Computed values

Calculations on the (100) surface of RaBiO2I (Cmcm) (6.2 Å film) with r²SCAN yield an ionization potential of 6.4 eV. Calculations on a Bi_{Te} center in a sheet of TaWS3Te (1 in 6) with r²SCAN yield a density of states within about 0.4 eV of the Fermi level of 0.443 states/eV per atom. Calculations on a (10-10) film of Zr3O (about 8 Å thick) with GGA-PBEsol yield a density of states within about 0.2 eV of the Fermi level of 0.790 states/eV per atom. Calculations on the (10-10) surface of Li2IrSi3 (P63/mmc) (8.6 Å film) with HSE12 yield a calculated band gap of 0.0 eV. Experimentally, bulk Li2IrSi3 (phase not stated) has a band gap of 0 eV (a metal, no gap). Calculations on V3Fe (P4/mmm) with OFR2 yield a density of states within about 0.4 eV of the Fermi level of 0.774 states/eV per atom. Calculations on LuCuIn (P-62m, hexagonal) with r²SCAN+D3(BJ)-ATM yield a formation energy of -0.5 eV/atom. With BEEF-vdW, we obtain for YZrSb (I4/mmm, tetragonal) a density of states within about 0.4 eV of the Fermi level of 0.957 states/eV per atom. With PBEsol+DMFT, we obtain for Ru2ZnO6 (P4_2/mnm, tetragonal) a largest lasting moment of a d shell in the paramagnet of 0.597 μB and a largest instantaneous moment of a d shell of 1.786 μB. With r²SCAN+D3(BJ), we obtain for BaVS3 (C222_1, orthorhombic) a density of states within about 0.2 eV of the Fermi level of 0.341 states/eV per atom, a spin polarisation near the Fermi level of 78.32 % and a largest spin moment on one atom of 1.020 μB. With GGA-PBEsol, we obtain for the (110) face of Hf4CN3 (P4/mmm, tetragonal) (4.5 Å film) a surface energy of 1.9 J/m2. Calculations on a Cu_{Te} center (site 1 of 5) in Ga7Te10 (R32, rhombohedral) (1 in 20) with HSE yield a calculated widest gap near the Fermi level of 0.856 eV and a calculated gap between filled and empty levels of 0.000 eV. With MS2, we obtain for Ti5Pd2NiSi8 (Pm, monoclinic) (remark: doubtful: it includes the strain energy of another functional's geometry) a formation energy of -0.4 eV/atom. With BEEF-vdW, we obtain for a Cd_{Cu} center in MnCo2CuN (P2/m, monoclinic) (1 in 6) a density of states within about 0.4 eV of the Fermi level of 0.893 states/eV per atom, a spin polarisation near the Fermi level of -28.94 %, a net spin moment of the cell of 32.99 μB and a largest spin moment on one atom of 3.136 μB. Calculations on NaAgGaBO4 (I-4, tetragonal) with HSE yield a volume of 11 Å³/atom. With PET-MAD-S 1.6 (machine-learned potential), we obtain for a neutral Ti-on-In antisite in Hf2TiInN (P4/mmm) (30-atom cell, from the pure elements) a formation energy of 0.2 eV. Calculations on Sr6Hg4SnGe3 (C2, monoclinic) with PET-MAD-S 1.6 (machine-learned potential) yield a volume of 30 Å³/atom.